r2SCAN+D3(BJ)-ATM predicts that GaAl7N4P4 in R3m has a theoretical band gap of 0.00 eV.
HSE06 gives ScPt2Zn in P4/mmm a bulk modulus of 163 GPa.
r2SCAN predicts that CoSi2 in I4/mcm has a minimum optical phonon frequency ω_min at the Γ point (imaginary modes negative) of 179.5 cm-1.
AM05 gives hexagonal Ni3In (+3% biaxial strain in the (11-20) plane) a net magnetic moment μ of 0.12 Bohr magnetons per atom.
PBEsol gives CsBrF2 in Pnnm a harmonic average of the effective mass of holes over crystal directions of 2.866 m_e, a shear modulus (VRH average) of 3.61 GPa, a VRH-averaged elastic modulus E of 9.81 GPa, a highest Γ-point phonon frequency of the simulation cell of 450.3 cm-1, a Hill-averaged Poisson ratio of 0.360 and a polycrystalline longitudinal sound velocity of 2.080 km/s.
PBEsol predicts that K2CdZnP2 in P-6m2 (remark: doubtful: the gap is so narrow that the bands may be inverted) has an electron effective mass of 0.07 m_e.
r2SCAN predicts that CaSc2Rh3 in P4/mmm has a mass per unit volume of 6.925 g/cm³, a mean nearest-neighbor separation of 2.777 Å, a cell parameter a of 3.244 Å, a c-axis lattice parameter of 9.994 Å and an average distance from the Rh site to its first coordination shell of 2.984 Å.
HSE06 gives Mg3ZnSe3Te in Pm a theoretical lowest direct band-gap energy E_dir of 2.833 eV.